Calculations on an In atom (neighbours O at 2.08, 2.13, 2.13, 2.22 and 2.39 Å; nearest metal Zn at 3.13 Å; 2.81 Å from the defect) at an O vacancy with one H 3.2 Å away (charge 0; as H on metal; the missing O was bonded to 3 In and 1 Ga; the metals nearest to the vacant site are In at 1.9 Å, Zn at 2.1 Å, In at 2.3 Å, Ga at 3.0 Å and Ga at 3.5 Å) in amorphous InGaZnO4 of low density (5.53 g/cm³) with DFT (r2SCAN) (remark: a learned potential made the glass; this form is never the stable one in HSE06) yield a net s spin on the atom (in its PAW sphere) of 0.010 electrons, a net p spin on the atom (in its PAW sphere) of 0.005 electrons and a net d spin on the atom (in its PAW sphere) of 0.001 electrons.